Calculated properties

a (101)-oriented FeMn surface [P4/mmm, tetragonal] (11.9 Å slab) was studied in PBEsol (remark: doubtful), where its surface energy equals 2.97 J/m².
a (10-11)-oriented rubidium carbonate surface [P6$_3$/mcm, hexagonal] (6.1 Å slab) was studied in revPBE (remark: doubtful: it includes the strain energy of another functional's geometry), where its surface energy equals 0.06 J/m².
Within LDA, a (0001)-oriented alpha-quartz silica surface [P3$_2$21, trigonal] (5.4 Å slab) (remark: doubtful: it includes the strain energy of another functional's geometry) is found to have a surface energy of 2.58 J/m². In experiments on SiO2 (quartz, P3121), the mean surface energy is 0.78 J/m² (powder).
a (11-20)-oriented ordered Sc$_{0.5}$Ga$_{0.5}$N surface [R-3m, rhombohedral] (6.2 Å slab) was studied in PET-OMAD-S (machine-learned potential), where its surface energy equals 2.06 J/m².
Within PBE, a (100)-oriented FeGeMn$_2$ surface [Ama2, orthorhombic] (8.3 Å slab) is found to have a surface energy of 1.82 J/m².
Within SevenNet-l3i5 (machine-learned potential), the (0001) surface of Li2AgGe [R-3m] (14.4 Å film) is found to have a surface energy of 0.51 J/m².
The (11-20) surface of CdScInO4 [R3m] (7.0 Å film) was studied in r2SCAN, where its surface energy equals 1.11 J/m².
a (001)-oriented NiPdSi$_2$ surface [P2$_1$/m, monoclinic] (17.8 Å slab) was studied in PET-OMat-S (machine-learned potential), where its surface energy equals 1.43 J/m².
Within PET-OMAD-S (machine-learned potential), a (010)-oriented AlIn$_2$P$_3$ surface [Imm2, orthorhombic] (12.2 Å slab) is found to have a surface energy of 0.73 J/m².
a (001)-oriented orthorhombic chromium monoboride surface (7.2 Å slab) was studied in MACE-MPA-0 (machine-learned potential), where its surface energy equals 3.59 J/m².
Within LDA, a (100)-oriented orthorhombic molybdenum digermanide surface (12.6 Å slab) (remark: doubtful: it includes the strain energy of another functional's geometry) is found to have a surface energy of 2.14 J/m².
Within PBE, a (100)-oriented HfNiSi$_2$V surface [I-4m2, tetragonal] (3.7 Å slab) (remark: doubtful: it includes the strain energy of another functional's geometry) is found to have a surface energy of 1.86 J/m².
Within MACE-MPA-0 (machine-learned potential), the (100) surface of VRuN [I-4m2] (10.1 Å film) is found to have a surface energy of 1.35 J/m².
Within PET-MAD-S 1.6 (machine-learned potential), a (100)-oriented PdPtSi$_2$ surface [Pmn2$_1$, orthorhombic] (7.1 Å slab) is found to have a surface energy of 1.54 J/m².
Within revPBE, a (010)-oriented AuPdSn$_8$ surface [C222, orthorhombic] (17.3 Å slab) (remark: doubtful: it includes the strain energy of another functional's geometry) is found to have a surface energy of 0.32 J/m².
Within PBEsol, a (11-20)-oriented Se$_2$SnSr surface [R-3m, rhombohedral] (4.4 Å slab) (remark: doubtful: it includes the strain energy of another functional's geometry) is found to have a surface energy of 0.37 J/m².
The (11-20) surface of HfZrCN [R3m] (6.5 Å film) was studied in PBEsol, where its surface energy equals 3.35 J/m².
Within PET-OMAD-S (machine-learned potential), a (11-20)-oriented ordered Hf$_{0.5}$Zr$_{0.5}$N surface [P-6m2, hexagonal] (6.3 Å slab) is found to have a surface energy of 2.48 J/m².
Within PET-MAD-S 1.6 (machine-learned potential), a (11-20)-oriented α-germanium telluride surface (6.3 Å slab) is found to have a surface energy of 0.45 J/m².
a (100)-oriented CoNiSi surface [Pnma, orthorhombic] (9.8 Å slab) was studied in SevenNet-l3i5 (machine-learned potential), where its surface energy equals 1.94 J/m².
a (11-20)-oriented AuGeLu surface [P6$_3$mc, hexagonal] (6.5 Å slab) was studied in PET-OMat-S (machine-learned potential), where its surface energy equals 1.16 J/m².
Within r2SCAN, a (10-10)-oriented C14 Mg$_2$Y surface (5.2 Å slab) (remark: doubtful: it includes the strain energy of another functional's geometry) is found to have a surface energy of 0.99 J/m².
Within SevenNet-0 (machine-learned potential), a (100)-oriented AsCrP surface [C2/m, monoclinic] (14.6 Å slab) is found to have a surface energy of 1.05 J/m².
Within LDA, the (11-20) surface of In2AlP2As [P3m1] (4.2 Å film) (remark: doubtful: it includes the strain energy of another functional's geometry) is found to have a surface energy of 0.62 J/m².
a (110)-oriented CuLa$_2$Si surface [P4/mmm, tetragonal] (5.1 Å slab) was studied in MACE-MPA-0 (machine-learned potential), where its surface energy equals 0.61 J/m².
a (010)-oriented ordered W$_{0.5}$Mo$_{0.5}$Si$_2$ surface [Cmmm, orthorhombic] (15.6 Å slab) was studied in PBEsol, where its surface energy equals 2.73 J/m².
Within Stillinger-Weber (force field), a (11-20)-oriented ordered ZnS$_{0.8}$Se$_{0.2}$ surface [R3m, rhombohedral] (7.8 Å slab) is found to have a surface energy of 1.13 J/m².
a (001)-oriented ordered Zr$_{0.5}$Ti$_{0.5}$O$_2$ surface [I4$_1$/a, tetragonal] (10.4 Å slab) was studied in rigid-ion Morse (force field), where its surface energy equals 1.08 J/m².
Within PET-OMat-S (machine-learned potential), the (100) surface of CoCu [C2/m] (16.5 Å film) is found to have a surface energy of 1.63 J/m².
a (11-20)-oriented As$_2$BGa surface [R3m, rhombohedral] (7.4 Å slab) was studied in PBEsol, where its surface energy equals 0.57 J/m².
a (001)-oriented body-centered cubic molybdenum surface (4.7 Å slab) was studied in MEAM (force field), where its surface energy equals 3.06 J/m². Experiment gives Mo (Im-3m) a mean surface energy of 1.96 J/m² (solid at melting point).
Within LDA, a (11-20)-oriented GeHgSb$_2$ surface [R3m, rhombohedral] (9.0 Å slab) is found to have a surface energy of 0.40 J/m².